Simulation summary

With one-shot HSE06 on r2SCAN+rVV10 orbitals and geometries, we obtain for a vacuum-separated ZrO2 (101) slab containing 6 cation planes and constructed from the tetragonal structure (space group P42/nmc) (indexed on a 3.6 × 3.6 × 5.2 Å cell, with 2 H2O taken up on each face, doped with 2 Gd for Zr and 1 O vacancy per 45 Å² cell, dopants in the second cation layer) (remark: not checked against measurements; includes a lasting rearrangement of the host) a dopant formation energy with bixbyite Gd2O3 as source and monoclinic ZrO2 as sink of -0.379 eV per Gd.